r2SCAN+rVV10 predicts that C5H8N4O [P21/c] has a mean Bader effective charge Q_B of C of 0.76 e, a mean Bader effective charge Q_B of H of 0.34 e, a mean Bader effective charge Q_B of O of -1.28 e and a mean Bader effective charge Q_B of N of -1.30 e. r2SCAN predicts that Ba4Mg3In [P4/mmm] has a mean Bader effective charge Q_B of Ba of 0.96 e, a mean Bader effective charge Q_B of Mg of -0.84 e and a mean Bader effective charge Q_B of In of -1.32 e. r2SCAN+rVV10 gives BaCaMgSb2 [Cmc21] a mean Bader effective charge Q_B of Ba of 1.33 e, a mean Bader effective charge Q_B of Ca of 1.39 e, a mean Bader effective charge Q_B of Mg of 1.51 e and a mean Bader effective charge Q_B of Sb of -2.12 e. r2SCAN gives YRuIrSi2 [I-4m2] a mean Bader effective charge Q_B of Y of 1.80 e, a mean Bader effective charge Q_B of Ru of -1.01 e, a mean Bader effective charge Q_B of Ir of -1.89 e and a mean Bader effective charge Q_B of Si of 0.55 e. r2SCAN predicts that MgPt7Ge2Bi2 [I4/mmm] has a mean Bader effective charge Q_B of Mg of 1.67 e, a mean Bader effective charge Q_B of Pt of -0.64 e, a mean Bader effective charge Q_B of Ge of 0.70 e and a mean Bader effective charge Q_B of Bi of 0.71 e. r2SCAN gives CaCu6Sn2 [P4/mmm] a mean Bader effective charge Q_B of Ca of 1.40 e, a mean Bader effective charge Q_B of Cu of -0.09 e and a mean Bader effective charge Q_B of Sn of -0.44 e. r2SCAN+rVV10 predicts that W2NCl9 [P21/c] has a mean Bader effective charge Q_B of W of 2.52 e, a mean Bader effective charge Q_B of N of -1.05 e and a mean Bader effective charge Q_B of Cl of -0.44 e. r2SCAN+rVV10 predicts that C6H9N3O5 [P-1] has a mean Bader effective charge Q_B of C of 1.06 e, a mean Bader effective charge Q_B of H of 0.43 e, a mean Bader effective charge Q_B of O of -1.25 e and a mean Bader effective charge Q_B of N of -1.33 e. r2SCAN gives CsTl2F7 [Cmmm] a mean Bader effective charge Q_B of Cs of 0.95 e, a mean Bader effective charge Q_B of Tl of 1.99 e and a mean Bader effective charge Q_B of F of -0.70 e. r2SCAN gives Sr2AcPaO6 [P21/c] a mean Bader effective charge Q_B of Sr of 1.60 e, a mean Bader effective charge Q_B of Ac of 2.24 e, a mean Bader effective charge Q_B of Pa of 2.90 e and a mean Bader effective charge Q_B of O of -1.39 e. r2SCAN predicts that Ba3Cu2Sn4 [C2/m] has a mean Bader effective charge Q_B of Ba of 1.28 e, a mean Bader effective charge Q_B of Cu of -0.45 e and a mean Bader effective charge Q_B of Sn of -0.73 e. r2SCAN predicts that LaOs4Sb12 [Im-3] has a mean Bader effective charge Q_B of La of 1.60 e, a mean Bader effective charge Q_B of Os of -0.71 e and a mean Bader effective charge Q_B of Sb of 0.10 e. r2SCAN predicts that LaPt2Ga [Pnma] has a mean Bader effective charge Q_B of La of 1.62 e, a mean Bader effective charge Q_B of Pt of -1.05 e and a mean Bader effective charge Q_B of Ga of 0.48 e. r2SCAN+U+rVV10 predicts that CaPbMnBr6 [P-31c] has a mean Bader effective charge Q_B of Ca of 1.56 e, a mean Bader effective charge Q_B of Pb of 1.25 e, a mean Bader effective charge Q_B of Mn of 1.37 e and a mean Bader effective charge Q_B of Br of -0.70 e. r2SCAN+rVV10 predicts that BaCaCuSb2 [Cmc21] has a mean Bader effective charge Q_B of Ba of 1.28 e, a mean Bader effective charge Q_B of Ca of 1.36 e, a mean Bader effective charge Q_B of Cu of -0.14 e and a mean Bader effective charge Q_B of Sb of -1.25 e. r2SCAN gives LaCu(SO4)2 [P-3m1] a mean Bader effective charge Q_B of La of 2.32 e, a mean Bader effective charge Q_B of Cu of 0.89 e, a mean Bader effective charge Q_B of S of 4.06 e and a mean Bader effective charge Q_B of O of -1.42 e. r2SCAN gives Rb2Mg5Tl3 [I4/mmm] a mean Bader effective charge Q_B of Rb of 0.68 e, a mean Bader effective charge Q_B of Mg of 1.21 e and a mean Bader effective charge Q_B of Tl of -2.47 e. r2SCAN predicts that Nb3Mn8Fe [P3m1] has a mean Bader effective charge Q_B of Nb of 0.72 e, a mean Bader effective charge Q_B of Mn of -0.27 e and a mean Bader effective charge Q_B of Fe of 0.00 e. r2SCAN gives BaMgPtAg [R3m] a mean Bader effective charge Q_B of Ba of 1.25 e, a mean Bader effective charge Q_B of Mg of 1.47 e, a mean Bader effective charge Q_B of Pt of -1.89 e and a mean Bader effective charge Q_B of Ag of -0.84 e. r2SCAN+rVV10 predicts that Y6GaSb2 [P-62m] has a mean Bader effective charge Q_B of Y of 1.21 e, a mean Bader effective charge Q_B of Ga of -2.73 e and a mean Bader effective charge Q_B of Sb of -2.26 e. r2SCAN predicts that LaRhPt [P-6m2] has a mean Bader effective charge Q_B of La of 1.68 e, a mean Bader effective charge Q_B of Rh of -0.64 e and a mean Bader effective charge Q_B of Pt of -1.04 e. r2SCAN+rVV10 gives C8H4N4S2 [P21/c] a mean Bader effective charge Q_B of C of 0.53 e, a mean Bader effective charge Q_B of H of 0.10 e, a mean Bader effective charge Q_B of N of -1.26 e and a mean Bader effective charge Q_B of S of 0.22 e. r2SCAN predicts that Fe4CoAl [P4/mmm] has a mean Bader effective charge Q_B of Fe of -0.32 e, a mean Bader effective charge Q_B of Co of -0.23 e and a mean Bader effective charge Q_B of Al of 1.50 e. r2SCAN predicts that Ti3NbGe2C2 [P3m1] has a mean Bader effective charge Q_B of Ti of 1.54 e, a mean Bader effective charge Q_B of Nb of 1.32 e, a mean Bader effective charge Q_B of Ge of -0.98 e and a mean Bader effective charge Q_B of C of -1.99 e.